DFT results

HSE predicts that a manganese dopant on an iridium site in orthorhombic Ge3 Ir1 La2 (Fmmm, No. 69) (sublattice concentration 1/4) has a DOS near EF (about ±0.4 eV) of 0.374 states/eV per atom, a spin polarization around the Fermi energy of -10.75 %, a M_tot per cell of 3.905 μ_B and a largest single-site spin moment (m_max) of 4.152 μ_B.

HSEsol gives the neutral hydrogen interstitial in orthorhombic Au2 Ca1 (Imma, No. 74) (24-atom supercell) a DOS near EF (about ±0.4 eV) of 0.276 states/eV per atom.

r²SCAN predicts that monoclinic Hf5 N6 Y1 (C2/m, No. 12) has a DOS near EF (about ±0.4 eV) of 0.295 states/eV per atom.

GGA-PBEsol gives VFe4Ga3 (I4/mmm) a DOS near EF (about ±0.4 eV) of 0.914 states/eV per atom, a spin polarization around the Fermi energy of -31.94 % and a largest single-site spin moment (m_max) of 0.326 μ_B.